Computed values

Compound & Symmetry & System & Theory & Remark & Formation energy [eV per atom] & experimental value \\
\hline
NbP$_{4}$ (niobium phosphide) & No. 123 & - & DFT (PBE) & - & -0.28 & - \\
GeMg$_{2}$O$_{6}$Sn & No. 146 & - & MACE-MPA-0 (machine-learned potential) & - & -2.22 & - \\
BiSbSeTe$_{2}$ & No. 44 & - & rev-vdW-DF2 & - & -0.09 & - \\
MgHfSi (magnesium hafnium silicide) & No. 194 & - & PET-MAD-S 1.6 (machine-learned potential) & - & -0.24 & - \\
HfWO$_{5}$ (hafnium tungsten oxide) & No. 6 & - & r2SCAN meta-GGA & doubtful: it includes the strain energy of another functional's geometry & -2.84 & - \\
BaCd2V2O8 & R-3 & - & PBE+U & - & -2.33 & - \\
GeSb$_{4}$SiZn$_{2}$ & No. 7 & - & MACE-MPA-0 (machine-learned potential) & - & 0.01 & - \\
PrFe5Ge & P63/mmc & - & DFT (PBE) & - & -0.02 & - \\
SrZrO$_{3}$ (strontium zirconium trioxide) & No. 74 & - & DFT-LDA & - & -3.88 & SrZrO3 (Pnma): formation enthalpy -422.6 kcal/mol, or -3.665 eV/atom (298 K) \\
Al$_{3}$As$_{4}$Ga$_{2}$Sb & No. 160 & - & PET-OMat-S+D3(BJ) (machine-learned potential) & - & -0.27 & - \\
MnZnSe$_{2}$ (manganese zinc selenide) & No. 187 & - & DFT (PBE) & - & -0.44 & - \\
CdGeNa$_{2}$O$_{4}$ & No. 25 & - & MACE-MPA-0 (machine-learned potential) & - & -1.48 & - \\
NaSnN & P63mc & - & DFT-LDA & - & -0.39 & - \\
fluorite-type silicon(IV) oxide & - & - & DFT (PBE) & - & -1.51 & SiO2 (alpha quartz, P3121): formation enthalpy -910.94 kJ/mol, or -3.1471 eV/atom \\
ZrCd$_{3}$ intermetallic & No. 221 & - & PET-MAD-S 1.6 (machine-learned potential) & - & -0.14 & - \\
As$_{3}$Ga$_{2}$In$_{4}$P$_{3}$ & No. 8 & - & optB86b-vdW & doubtful: it includes the strain energy of another functional's geometry & -0.22 & - \\
Zr6AlSiC4 & P-6m2 & - & r2SCAN meta-GGA & doubtful: it includes the strain energy of another functional's geometry & -0.93 & - \\
Sr2RuNbO6 & P4/mmm & - & r2SCAN meta-GGA & - & -2.70 & - \\
PtCu5Al2 & R-3m & - & DFT (PBE) & - & -0.27 & - \\
Sn6C5Ge & P3m1 & - & rVV10 & - & 0.76 & - \\
Sc$_{4}$In$_{3}$N$_{7}$ (scandium indium nitride) & No. 166 & R$\bar{3}$m-type order, 43% pairs of dissimilar atoms & r2SCAN meta-GGA & doubtful: it includes the strain energy of another functional's geometry & -1.22 & - \\
ScZrPd$_{4}$ intermetallic & No. 216 & - & DFT (PBEsol) & - & -0.60 & - \\
BiSb$_{3}$SeTe$_{5}$ & No. 8 & - & r2SCAN+rVV10 & doubtful: it includes the strain energy of another functional's geometry & -0.17 & - \\
Ba$_{7}$Cr$_{2}$Al$_{2}$Ge$_{9}$ (barium chromium aluminum germanide) & No. 42 & - & DFT (PBE) & - & -0.41 & - \\
AlSnTe2 & P4/mmm & - & r2SCAN meta-GGA & - & -0.16 & - \\
alpha′-NaO$_{5}$V$_{2}$ & - & initial space group: Pmn21 & r2SCAN meta-GGA & - & -2.59 & - \\
Mg$_{3}$ZnO$_{4}$ (magnesium zinc oxide) & No. 221 & - & DFT (PBEsol) & - & -2.41 & - \\
As$_{2}$In$_{3}$P & No. 36 & - & DFT (PBEsol) & - & -0.19 & - \\
Pb$_{3}$SSe$_{3}$Zn & No. 160 & - & revTPSS & doubtful: it includes the strain energy of another functional's geometry & -0.39 & - \\
C$_{2}$SiW & No. 156 & - & DFT (PBEsol) & - & 0.24 & - \\
AgAu$_{2}$CuNa$_{12}$O$_{8}$ & No. 38 & - & r2SCAN meta-GGA & - & -1.19 & - \\
Hf$_{3}$ZrO$_{8}$ (hafnium zirconium oxide) & No. 25 & - & RPBE & doubtful: it includes the strain energy of another functional's geometry & -3.21 & - \\